DFT results

BaCaBiF (P4/nmm, #129) was studied in DFT-LDA, where its shear modulus (VRH average) equals 19.90 GPa, its Young's modulus (Voigt–Reuss–Hill average) equals 51.14 GPa, its second-order elastic constant C11 equals 69.44 GPa, its second-order elastic constant C12 equals 24.51 GPa and its second-order elastic constant C13 equals 29.70 GPa.
In6AlAs6Bi (R3m, #160) was studied in PET-MAD-S 1.6 (machine-learned potential), where its shear modulus (VRH average) equals 23.06 GPa, its Young's modulus (Voigt–Reuss–Hill average) equals 60.49 GPa, its second-order elastic constant C11 equals 87.44 GPa, its second-order elastic constant C12 equals 37.80 GPa, its second-order elastic constant C13 equals 33.14 GPa and its second-order elastic constant C33 equals 98.28 GPa.
Within MACE-MPA-0+D3(BJ) (machine-learned potential), CdZnI3Br (P1, #1) is found to have a shear modulus (VRH average) of 3.45 GPa, a Young's modulus (Voigt–Reuss–Hill average) of 9.00 GPa and a Poisson's ratio from the Hill-averaged bulk and shear moduli of 0.304.
LaAuZn2Sn (I4mm, #107) was studied in PET-MAD-S 1.6 (machine-learned potential), where its shear modulus (VRH average) equals 25.08 GPa, its Young's modulus (Voigt–Reuss–Hill average) equals 68.21 GPa, its second-order elastic constant C11 equals 110.6 GPa, its second-order elastic constant C12 equals 57.37 GPa, its second-order elastic constant C13 equals 72.88 GPa and its second-order elastic constant C33 equals 103.3 GPa.
HfNb3Ga2N2 (P3m1, #156) was studied in SevenNet-0 (machine-learned potential), where its shear modulus (VRH average) equals 44.15 GPa, its Young's modulus (Voigt–Reuss–Hill average) equals 121.7 GPa, its second-order elastic constant C11 equals 209.1 GPa, its second-order elastic constant C12 equals 126.8 GPa, its second-order elastic constant C13 equals 149.4 GPa and its second-order elastic constant C33 equals 237.7 GPa.
Within MACE-MPA-0 (machine-learned potential), ScZrRu2 (P4/mmm, #123) is found to have a shear modulus (VRH average) of 76.83 GPa, a Young's modulus (Voigt–Reuss–Hill average) of 198.4 GPa, a second-order elastic constant C11 of 341.3 GPa, a second-order elastic constant C12 of 68.70 GPa, a second-order elastic constant C13 of 68.56 GPa and a second-order elastic constant C33 of 330.3 GPa.
Within PET-MAD-S 1.6 (machine-learned potential), Ca2AgAu5Ga4 (Immm, #71) is found to have a shear modulus (VRH average) of 30.69 GPa, a Young's modulus (Voigt–Reuss–Hill average) of 82.11 GPa, a highest Γ-point phonon frequency of the simulation cell of 227.7 cm⁻¹, a ΔH_mix relative to CaAg3Ga2 (Cmmm) and CaAu3Ga2 (Cmmm) of -11.37 meV per atom, a Poisson's ratio from the Hill-averaged bulk and shear moduli of 0.338 and a polycrystalline longitudinal elastic wave velocity v_l of 3.475 km/s.
Mg2Ir3Zn3 (Amm2, #38) was studied in PET-MAD-S 1.6 (machine-learned potential), where its shear modulus (VRH average) equals 69.28 GPa, its Young's modulus (Voigt–Reuss–Hill average) equals 179.7 GPa, its Poisson's ratio from the Hill-averaged bulk and shear moduli equals 0.297, its polycrystalline longitudinal elastic wave velocity v_l equals 4.566 km/s, its shear sound speed (polycrystalline) equals 2.454 km/s and its Debye temperature Θ_D from the average sound velocity equals 332.1 K.
Within DFT (PBEsol), NbMo2 (P4/mmm, #123) is found to have a shear modulus (VRH average) of 100.0 GPa, a Young's modulus (Voigt–Reuss–Hill average) of 264.4 GPa, a second-order elastic constant C11 of 437.1 GPa, a second-order elastic constant C12 of 153.9 GPa, a second-order elastic constant C13 of 152.6 GPa and a second-order elastic constant C33 of 430.9 GPa.
Within PET-OMat-S (machine-learned potential), BaPtSO6 (P312, #149) is found to have a shear modulus (VRH average) of 43.16 GPa, a Young's modulus (Voigt–Reuss–Hill average) of 114.2 GPa, a second-order elastic constant C11 of 216.8 GPa, a second-order elastic constant C12 of 109.8 GPa, a second-order elastic constant C13 of 56.43 GPa and a second-order elastic constant C33 of 135.8 GPa.
CuNbVO6 (P1, #1) was studied in DFT (PBEsol), where its shear modulus (VRH average) equals 22.34 GPa, its Young's modulus (Voigt–Reuss–Hill average) equals 53.56 GPa, its highest Γ-point phonon frequency of the simulation cell equals 922.0 cm⁻¹, its largest local magnetic moment (spin contribution) equals 0.574 μ_B, its Poisson's ratio from the Hill-averaged bulk and shear moduli equals 0.199 and its polycrystalline longitudinal elastic wave velocity v_l equals 3.754 km/s.
GaB3N4 (Cm, #8) was studied in PET-OMAD-S (machine-learned potential), where its shear modulus (VRH average) equals 203.5 GPa, its Young's modulus (Voigt–Reuss–Hill average) equals 497.4 GPa, its highest Γ-point phonon frequency of the simulation cell equals 1041 cm⁻¹, its ΔH_mix relative to GaN (P63mc) and BN (P63mc) equals 316.3 meV per atom, its Poisson's ratio from the Hill-averaged bulk and shear moduli equals 0.222 and its Vickers hardness H_V from an empirical formula equals 30.73 GPa.
Within SevenNet-0 (machine-learned potential), Mg2IrCu3 (R-3m) is found to have a shear modulus (VRH average) of 39.77 GPa, a Young's modulus (Voigt–Reuss–Hill average) of 107.5 GPa, a second-order elastic constant C11 of 172.0 GPa, a second-order elastic constant C12 of 91.78 GPa, a second-order elastic constant C13 of 88.05 GPa and a second-order elastic constant C33 of 209.9 GPa.
MnCo4 (I4/m) was studied in MEAM (force field), where its shear modulus (VRH average) equals 73.86 GPa, its Young's modulus (Voigt–Reuss–Hill average) equals 196.1 GPa, its second-order elastic constant C11 equals 274.1 GPa, its second-order elastic constant C12 equals 141.6 GPa, its second-order elastic constant C13 equals 151.7 GPa and its second-order elastic constant C33 equals 263.5 GPa.
In4NAs2P (P3m1, #156) was studied in DFT (PBEsol), where its shear modulus (VRH average) equals 25.90 GPa, its Young's modulus (Voigt–Reuss–Hill average) equals 68.76 GPa, its second-order elastic constant C11 equals 98.44 GPa, its second-order elastic constant C12 equals 50.71 GPa, its second-order elastic constant C13 equals 43.64 GPa and its second-order elastic constant C33 equals 127.5 GPa.
Within DFT (PBEsol), CaPd2AsP3 (Imm2, #44) is found to have a shear modulus (VRH average) of 20.44 GPa, a Young's modulus (Voigt–Reuss–Hill average) of 57.37 GPa, a highest Γ-point phonon frequency of the simulation cell of 508.5 cm⁻¹, a Poisson's ratio from the Hill-averaged bulk and shear moduli of 0.403, a polycrystalline longitudinal elastic wave velocity v_l of 4.959 km/s and a shear sound speed (polycrystalline) of 1.997 km/s.
Within MACE-MPA-0 (machine-learned potential), Y2TeH4 (R-3m) is found to have a shear modulus (VRH average) of 52.44 GPa, a Young's modulus (Voigt–Reuss–Hill average) of 127.7 GPa, a second-order elastic constant C11 of 161.0 GPa, a second-order elastic constant C12 of 40.62 GPa, a second-order elastic constant C13 of 27.31 GPa and a second-order elastic constant C33 of 166.5 GPa.
Within MACE-MPA-0 (machine-learned potential), WNi2Cu (P4/mmm) is found to have a shear modulus (VRH average) of 73.26 GPa, a Young's modulus (Voigt–Reuss–Hill average) of 194.4 GPa, a second-order elastic constant C11 of 314.9 GPa, a second-order elastic constant C12 of 131.6 GPa, a second-order elastic constant C13 of 156.9 GPa and a second-order elastic constant C33 of 199.3 GPa.
Within PET-OMAD-S (machine-learned potential), La3Y (Pm-3m, #221) is found to have a shear modulus (VRH average) of 5.71 GPa, a Young's modulus (Voigt–Reuss–Hill average) of 16.03 GPa, a highest Γ-point phonon frequency of the simulation cell of 97.29 cm⁻¹, a ΔH_mix from the Fm-3m end members La and Y of 48.15 meV per atom, a Poisson's ratio from the Hill-averaged bulk and shear moduli of 0.403 and a polycrystalline longitudinal elastic wave velocity v_l of 2.363 km/s.
Within PET-OMAD-S (machine-learned potential), Zr2Ta2Au (I4/mmm, #139) is found to have a shear modulus (VRH average) of 45.61 GPa, a Young's modulus (Voigt–Reuss–Hill average) of 123.4 GPa, a second-order elastic constant C11 of 186.4 GPa, a second-order elastic constant C12 of 120.6 GPa, a second-order elastic constant C13 of 121.3 GPa and a second-order elastic constant C33 of 165.6 GPa.
Within HSE06+D3(BJ), I2BrF (C2/m) is found to have a shear modulus (VRH average) of 4.56 GPa, a Young's modulus (Voigt–Reuss–Hill average) of 11.86 GPa, a highest Γ-point phonon frequency of the simulation cell of 430.7 cm⁻¹, a ΔH_mix relative to IBr (Cmcm) and IF (Cmcm) of -3.267 meV per atom and a Poisson's ratio from the Hill-averaged bulk and shear moduli of 0.300.
Ag2AlBS4 (I-4, #82) was studied in MACE-MPA-0 (machine-learned potential), where its shear modulus (VRH average) equals 22.60 GPa, its Young's modulus (Voigt–Reuss–Hill average) equals 61.40 GPa, its second-order elastic constant C11 equals 104.2 GPa, its second-order elastic constant C12 equals 60.75 GPa, its second-order elastic constant C13 equals 60.11 GPa and its second-order elastic constant C33 equals 85.43 GPa.
CdSnBiSb (I212121, #24) was studied in DFT (PBEsol), where its shear modulus (VRH average) equals 14.57 GPa, its Young's modulus (Voigt–Reuss–Hill average) equals 38.91 GPa, its Poisson's ratio from the Hill-averaged bulk and shear moduli equals 0.335, its polycrystalline longitudinal elastic wave velocity v_l equals 3.002 km/s, its shear sound speed (polycrystalline) equals 1.495 km/s and its Debye temperature Θ_D from the average sound velocity equals 151.6 K.
Within PET-MAD-S 1.6 (machine-learned potential), NbVC (P4/nmm, #129) is found to have a shear modulus (VRH average) of 138.7 GPa, a Young's modulus (Voigt–Reuss–Hill average) of 349.1 GPa, a second-order elastic constant C11 of 427.1 GPa, a second-order elastic constant C12 of 199.5 GPa, a second-order elastic constant C13 of 129.4 GPa and a second-order elastic constant C33 of 406.2 GPa.
Within SevenNet-l3i5 (machine-learned potential), Hg2Zn3S5 (R3m, #160) is found to have a shear modulus (VRH average) of 20.09 GPa, a Young's modulus (Voigt–Reuss–Hill average) of 54.14 GPa, a second-order elastic constant C11 of 83.36 GPa, a second-order elastic constant C12 of 47.01 GPa, a second-order elastic constant C13 of 40.61 GPa and a second-order elastic constant C33 of 111.4 GPa.
Co2Ni3Ag (P4/mmm) was studied in EAM (force field), where its shear modulus (VRH average) equals 49.64 GPa, its Young's modulus (Voigt–Reuss–Hill average) equals 133.1 GPa, its second-order elastic constant C11 equals 219.2 GPa, its second-order elastic constant C12 equals 69.72 GPa, its second-order elastic constant C13 equals 124.2 GPa and its second-order elastic constant C33 equals 175.2 GPa.
Within SevenNet-l3i5 (machine-learned potential), MgYAl4 (Immm, #71) is found to have a shear modulus (VRH average) of 31.28 GPa, a Young's modulus (Voigt–Reuss–Hill average) of 80.76 GPa, a Poisson's ratio from the Hill-averaged bulk and shear moduli of 0.291, a polycrystalline longitudinal elastic wave velocity v_l of 5.860 km/s, a shear sound speed (polycrystalline) of 3.182 km/s and a Debye temperature Θ_D from the average sound velocity of 390.6 K.
Rb2CdZnSb2 (P-6m2, #187) was studied in DFT (PBEsol), where its shear modulus (VRH average) equals 15.65 GPa, its Young's modulus (Voigt–Reuss–Hill average) equals 38.80 GPa, its second-order elastic constant C11 equals 70.39 GPa, its second-order elastic constant C12 equals 28.47 GPa, its second-order elastic constant C13 equals 7.70 GPa and its second-order elastic constant C33 equals 27.62 GPa.
Within PET-MAD-S 1.6 (machine-learned potential), Mg4ZnO5 (I4/m, #87) is found to have a shear modulus (VRH average) of 121.4 GPa, a Young's modulus (Voigt–Reuss–Hill average) of 291.6 GPa, a second-order elastic constant C11 of 303.0 GPa, a second-order elastic constant C12 of 81.79 GPa, a second-order elastic constant C13 of 99.03 GPa and a second-order elastic constant C33 of 296.9 GPa.
Within MACE-MPA-0 (machine-learned potential), LuAl3O6 (R3) is found to have a shear modulus (VRH average) of 101.2 GPa, a Young's modulus (Voigt–Reuss–Hill average) of 258.2 GPa, a second-order elastic constant C11 of 368.8 GPa, a second-order elastic constant C12 of 161.2 GPa, a second-order elastic constant C13 of 97.53 GPa and a second-order elastic constant C33 of 303.0 GPa.
Within PET-OMat-S (machine-learned potential), PdPtTe2 (Pmmm, #47) is found to have a shear modulus (VRH average) of 12.86 GPa, a Young's modulus (Voigt–Reuss–Hill average) of 36.35 GPa, a Poisson's ratio from the Hill-averaged bulk and shear moduli of 0.413, a polycrystalline longitudinal elastic wave velocity v_l of 3.210 km/s, a shear sound speed (polycrystalline) of 1.236 km/s and a Debye temperature Θ_D from the average sound velocity of 138.3 K.
Within SevenNet-0 (machine-learned potential), ZnAlBTe4 (I-4) is found to have a shear modulus (VRH average) of 12.74 GPa, a Young's modulus (Voigt–Reuss–Hill average) of 33.69 GPa, a second-order elastic constant C11 of 43.47 GPa, a second-order elastic constant C12 of 22.65 GPa, a second-order elastic constant C13 of 27.00 GPa and a second-order elastic constant C33 of 44.14 GPa.